r²SCAN+rVV10 gives a surface Ir atom (bonded to 9 Ir, and to C of the adsorbate; 0.1 Å above the adsorbate-free surface's top heavy atom; one of 2 alike) beside reacted GaMe3 (split into CH3Ga (on Ir) and 2 × CH3 (on Ir)) on bare Ir(111) (coverage 0.98 per nm²) (remark: other products may be lower) a shortest Ir–Ir bond length of 2.70 Å, a largest bonded Ir–Ir distance of 2.78 Å and an interatomic distance of the Ir-C bond (substrate to adsorbate) of 2.11 Å.